First-principles data

[DFT-PBEsol] Bi3SbTe6, neutral vacant tellurium site (VTe) (site 5 of 6) in a sheet, 20-atom host supercell (remark: doubtful): E_vac − E_CBM = 4.32 eV
[DFT-PBEsol] Al3As2Sb (space group Imm2, orthorhombic), neutral arsenic antisite on the aluminum site (AsAl) (next to 2 As and 2 Sb), 30-atom host supercell: mean outward displacement of first-shell atoms from the defect site = 0.115 Å, maximum atomic displacement in the host lattice = 0.182 Å